crystal & symmetry & case & theory & remark & result \\
\hline
Ir & Fm-3m & free-standing 1.16 nm thick (100) film, 6 atomic layers, with 6.7 O atoms/nm² adsorbed in an ordered layer on the top face & PBEsol on rescaled r2SCAN geometries & not checked against measurements & adsorption energy per O atom relative to ½ O$_{2}$ (negative = bound, no ZPE) -2.04 eV \\
the gas-phase reaction SiH3OCH3 → SiH2OCH3 + H & - & - & RPBE//PBE0-D3(BJ) & not checked against measurements & ΔH_298K of reaction 352.1 kJ mol⁻¹ \\
polar o-Hf$_{0.5}$Zr$_{0.5}$O$_{2}$ with 6.25% of the cations replaced by Ca and 3.12% of the O sites left vacant as compensation & - & (001) film, +2% epitaxial strain, one Hf$_{15}$Zr$_{15}$Ca$_{2}$O$_{62}$ SQS supercell & r2SCAN & not checked against measurements & mean static dielectric constant at fixed strain 25.9; out-of-plane static dielectric constant at fixed strain 27.7; one third of the trace of the optical dielectric tensor 4.72; ε$_{11}$^S (static, a = long axis) 21.7; static relative permittivity ε$_{r}$ along the b axis at constant strain 28.2; ε$_{cc}$(0) at fixed strain, c being the polar axis 27.7 \\
gas-phase dissociative electron attachment e⁻ + Zr(tBu)Cl3 → Zr(tBu)Cl2 + Cl⁻ & - & - & B2GP-PLYP-D3(BJ)//ωB97X-D3(BJ) & not checked against measurements & thermodynamic energy threshold E$_{thr}$ at 0 K 1.63 eV \\
clean Pt(111) & - & ordered monolayer of the thiol C11H24S (R-SH → RS* + ½ H2, R = undecyl), grafting density 3.75 molecules/nm², 1 per simulation cell & rev-vdW-DF2 & this kind of calculation missed its lab check; such tilts were far too large & tail tilt angle θ from the surface normal 48 deg \\
mono-H-terminated Si(100)-(2×1) (one H bonded to each dimer atom) following adsorption of 3.4 HF per nm² & - & cell area 1.18 nm² & r2SCAN+rVV10 & a rebuilt layer, which a real surface needn't reach; from a provisional projection & ICOHP(F-Si), mean for added F bonded to 1 Si -8.52 eV; avg. F-Si bond order from ICOBI, added F on 1 Si 0.67 \\
alpha-quartz SiO2 & P3221 & vacancy of Si next to interstitial H, charge -2, spin 1/2, about C1 symmetry, nucleus: Si with 4 O at 1.60 to 1.68 Å, 3.86 Å from the atom with the most spin & HSE06 & the isotropic part lacks core polarization & smallest-magnitude principal value of the ²⁹Si hyperfine tensor -1.38 MHz; middle principal silicon-29 HFC value by magnitude -1.67 MHz; ²⁹Si principal hyperfine coupling constant of largest magnitude -3.26 MHz \\
an isolated pair of neutral Kr and Rb atoms & - & lowest electronic state found, classical scattering by the repulsive part of the potential, by centre-of-mass energy & scalar-relativistic r2SCAN & not checked against measurements & σ$_{MT}$(E = 100 eV) 5.29 Å²; σ$_{MT}$(E = 300 eV) 3.02 Å²; σ$_{MT}$(E = 1000 eV) 1.53 Å²; σ$_{MT}$(E = 3000 eV) 0.802 Å² \\
individual In atom on a free-standing 1H-WSe$_{2}$ membrane with a single-atom W vacancy & - & - & HSE06+rVV10 on r2SCAN+rVV10 geometries & not checked against measurements; leaving the opening costs more & penetration barrier through the sheet from the most stable site 2.18 eV \\
antipolar Pbca phase of Hf$_{0.5}$Zr$_{0.5}$O$_{2}$ with Cr substituted on 6.25% of the cation sites and 1.56% of the O sites vacant for charge compensation & - & zero external stress, random alloy modelled by one Hf$_{15}$Zr$_{15}$Cr$_{2}$O$_{63}$ SQS & LDA & not checked against measurements & total energy difference with respect to the polar Pca2_1 polymorph -8.4 meV per formula unit \\
the gas-phase reaction Zr(CF3)Cl3 → ZrCl3 + CF3 & - & - & a collision-limit estimate on r2SCAN-D4//PBE0-D3(BJ) & not checked against measurements & log10 of the upper limit to the high-pressure-limit rate constant (s⁻¹) at 200 °C -9.5; log10 of the upper limit to the high-pressure-limit rate constant (s⁻¹) at 300 °C -4.5; log10 of the upper limit to the high-pressure-limit rate constant (s⁻¹) at 400 °C -1.1 \\
shorted FeCAP made of (001)-oriented Pca21 Hf$_{0.5}$Zr$_{0.5}$O$_{2}$ and Mo(110) electrodes & - & 8 cation planes thick, ordered alloy, bcc Mo strained to fit the film, abrupt single-domain model, polarization counted from cubic fluorite, with 1/6 O added for each outermost cation at its top interface, at the bottom electrode & PBEsol on r2SCAN+rVV10 geometries & the same calculation in r2SCAN+rVV10 missed its lab check; includes any change in the interface's bonding & switching-induced shift of the electron injection barrier (P away from minus toward the electrode) 0.10 eV \\
gaseous SnFI3 & - & name: fluorotriiodotin & binary-encounter-Bethe (BEB) theory on Hartree-Fock orbitals with an ωB97M-V threshold & not checked against measurements & electron-impact ionization rate constant (Maxwellian EEDF, T$_{e}$ = 2 eV) 6.6e-16 m³/s; electron-impact ionization rate constant (Maxwellian EEDF, T$_{e}$ = 3 eV) 5.4e-15 m³/s; electron-impact ionization rate constant (Maxwellian EEDF, T$_{e}$ = 5 eV) 3.3e-14 m³/s; electron-impact ionization rate constant (Maxwellian EEDF, T$_{e}$ = 10 eV) 1.5e-13 m³/s \\
a-Al$_{2}$O$_{3}$ with an OH site density of 7.2 sites/nm² & - & reaction OH* + triazole → C2H2N3* + H2O (triazole = 1,2,4-triazole), supercell area of 1.11 nm² & r2SCAN+rVV10 & one patch of a glass that a learned potential made; other bonds change too; the slab has a lower form & H–O separation at the saddle point for the bond that forms 1.00 angstrom; Al–N separation at the saddle point for the bond that forms 2.73 angstrom; N–H separation at the saddle point for the bond that breaks 1.79 angstrom; Al–O separation at the saddle point for the bond that breaks 1.90 angstrom; lower bound on ν$_{imag}$ of the transition state 67 cm-1; ZPE contribution to the energy of the transition state measured from the separated reactants 0.08 eV \\
gas-phase reaction Mg(OMe)2 → MgH(OMe) + HCHO & - & - & PBE0-D3(BJ) & not checked against measurements; the saddle lies below the separated products & ΔH^‡(298 K), single step 165.3 kJ mol⁻¹; activation entropy ΔS‡ at T = 298 K and p = 1 bar for a single step 18 J/(mol K) \\
inner-sphere complexation of [InCl(H$_{2}$O)$_{5}$]²⁺ with Cl⁻ in water to give [InCl$_{2}$(H$_{2}$O)$_{4}$]⁺ and H$_{2}$O & - & - & ωB97M-V/SMD//B3LYP-D4 with 12 explicit outer waters plus a DLPNO-CCSD(T) correction found without them & the same calculation in ωB97M-V/SMD missed its lab check; the method's mean absolute error on like measurements is 2.3 log units & log K for binding at 25 °C 6.3 \\
gaseous S(O)H & - & name: hydridooxosulfur & binary-encounter-Bethe (BEB) theory on Hartree-Fock orbitals with an ωB97M-V threshold & not checked against measurements & 100 eV total electron ionisation (EI) cross-section 4.70 Å²; 200 eV total electron ionisation (EI) cross-section 3.83 Å²; 500 eV total electron ionisation (EI) cross-section 2.29 Å²; 1000 eV total electron ionisation (EI) cross-section 1.40 Å² \\
slab of GaN with SiO$_{2}$-covered polar faces & - & N atom (bonded to 4 Ga at 1.90 to 2.05 Å; 5.2 Å from the defect's centre; 0.8 Å into the GaN from the interface at the N face (000-1) of GaN) at an N vacancy (charge +1; 5.9 Å into the GaN from the interface at the N face (000-1) of GaN) in a stack & PBEsol ΔSCF on HSE06 geometries & atoms' shifts narrowly missed their lab check; one small model of the interface & ΔBE(N 1s) vs. the interior average of defect-free GaN 0.21 eV; N 1s binding energy shift due to initial-state effects, relative to the line averaged over the GaN interior before the defect is introduced 0.06 eV; N 1s final-state shift vs. the average peak position in the interior of the pristine GaN 0.15 eV \\
zinc-blende BP & F-43m & vacancy on B's site, charge -3 & HSE06 & from a small supercell, whose images affect the defect strongly; a lower structure may have been missed; this charge state may not be the stable one & distance of the 4 nearest-neighbour P atoms from the vacant lattice site 1.88 angstrom \\
near-interface Ge dangling bond with three O back-bonds at GeO$_{2}$/Ge(001) & - & 3.7 Å into the amorphous GeO2 from interface 2, total charge 0, reaction: Ge• + HCl → Ge-Cl + H & r2SCAN+rVV10 & one path at one site in one model; the released atom ends up bonded, not free; an end point may not be fully relaxed; the path dips below its start; not checked against measurements & initial-state energy relative to the isolated neutral dangling bond and gas-phase HCl -0.49 eV \\
β-Si3N4(0001) with 6.0 NH2 and 6.0 NH per nm² & - & reaction N-InMe2* + NH3 → N-InMe(NH2)* + CH4 (co-reactant's ligand exchange; following N-H* + InMe3 → N-InMe2* + CH4; the grafted In is bonded to one N and two NH2 of the surface), 1.50 nm² cell & r2SCAN+rVV10 & - & d_In-N (new bond, final state) 2.14 angstrom \\
the gas-phase dissociative electron attachment e⁻ + Ga(O)H → GaO + H⁻ & - & - & B2GP-PLYP-D3(BJ)//ωB97X-D3(BJ) & not checked against measurements & thermodynamic energy threshold E$_{thr}$ at 0 K 2.66 eV \\
InGaZnO$_{4}$ in a low-density amorphous state at 5.24 g/cm³ & - & O atom (bonded to 1 In and 2 Ga; 2.60 Å from the defect) at an O vacancy (charge 0; the missing O was bonded to 2 Ga and 1 Zn; nearest metals Ga at 1.6 Å, Ga at 1.7 Å, Zn at 2.6 Å, Ga at 3.3 Å and Zn at 3.5 Å) & r2SCAN & such values missed their lab check; a learned potential made the glass & ¹⁷O quadrupole coupling C_Q (eQV_zz/h) 5.19 MHz; asymmetry η$_{Q}$ of the quadrupole coupling tensor 0.22 \\
Al$_{3}$Zr$_{4}$ & P6/mmm, #191 & Al on the Zr site, Zr 2e site & r2SCAN + defect scattering theory & not checked against measurements & isotropic average of the dilute-limit defect resistivity per at.% 20.0 μΩ cm per at.%; specific residual resistivity along the a axis (dilute limit) 22.7 μΩ cm per at.%; dilute-limit defect resistivity per at.% for current along c 14.5 μΩ cm per at.% \\
gas-phase dissociation CoCp(CNMe) → Co(CNMe) + Cp & - & CNMe: methyl isocyanide & B2GP-PLYP-D3(BJ)//ωB97X-D3(BJ) & not checked against measurements & bond dissociation energy (BDE) at 0 K 4.08 eV \\
splitting of CH$_{3}$NH* into CH$_{3}$* and NH* on the RuAl(100) surface with aluminum as the outermost layer & - & - & harmonic transition-state theory on r2SCAN+rVV10//rev-vdW-DF2 & the same calculation in rev-vdW-DF2 missed its lab check on barriers & log10(k$_{f}$/s⁻¹) at 200 °C -10.3; log10(k$_{f}$/s⁻¹) at 300 °C -6.0; log10(k$_{f}$/s⁻¹) at 400 °C -3.0; log10 of the backward rate constant in site⁻¹ s⁻¹ at 300 °C and unit coverages -7.6 \\
SiO$_{2}$ film on the Si(001) substrate in model 4 & - & O atom (bonded to 2 Si at 1.64 Å with an angle of 130°; 3.6 Å from the defect's centre; 1.2 Å into the amorphous SiO2 from the interface) at a Si dangling bond (backed by three Si, a model of the Pb1 centre) (charge 0; spin moment 1 μB; 0.8 Å into the Si from the interface) in a stack & HSE06 ΔSCF & atoms' shifts narrowly missed their lab check; one small model of the interface; the mean of any spin-split line & O 1s XPS peak shift toward higher binding energy from the average position inside the amorphous SiO$_{2}$ before the defect is introduced -0.64 eV \\
gas-phase dissociation Co(NH2)(chd)⁺ → Co(NH2) + chd⁺ & - & chd: 1,3-cyclohexadiene & ωB97M-V//ωB97X-D3(BJ) & not checked against measurements; a ground state's spin is unsure; spin-contaminated & ΔE$_{diss}$(0 K) 3.19 eV \\
amorphous In-Ga-Zn oxide (In:Ga:Zn = 2:1:2) & - & Ga atom (bonded to 4 O at 1.83 to 1.88 Å), defect-free, quenched sample 2 & r2SCAN with semicore states & such values missed their lab check; a learned potential made the glass & ⁷¹Ga quadrupolar coupling constant C_Q 24.3 MHz \\
AuMg$_{3}$ & P6$_{3}$cm, #185 & r²SCAN geometry & r2SCAN + spin-orbit coupling & - & ballistic conductance per unit area across the (0001) plane 0.371 ×10¹⁵ S/m²; ballistic conductance per unit area across the (10$\bar{1}$0) plane 0.432 ×10¹⁵ S/m²; ballistic conductance per unit area across the (11$\bar{2}$0) plane 0.440 ×10¹⁵ S/m²; ballistic conductance per unit area across the (10$\bar{1}$1) plane 0.419 ×10¹⁵ S/m² \\
Ge-doped polar orthorhombic ZrO$_{2}$ (Pca2₁) with Ge on 6.25% of cation sites & - & (001) layer under equibiaxial strain of +2%, one Zr$_{30}$Ge$_{2}$O$_{64}$ special quasi-random cell, domain-wall-free switching through Pbcm with oxygen displaced across the cation layers & PBEsol & not checked against measurements & polarisation switching barrier 179.4 meV per formula unit; energy of the polarization-reversed state with respect to the starting state, for a fixed dopant arrangement 0.3 meV per formula unit; half the switched polarization along c 79.8 μC cm⁻² \\
gas-phase DEA reaction FeOBr$_{2}$ + e⁻ → FeBr$_{2}$⁻ + O & - & - & ωB97M-V//ωB97X-D3(BJ) & not checked against measurements; unsure, as CCSD(T) disagrees & thermodynamic energy threshold E$_{thr}$ at 0 K -0.41 eV \\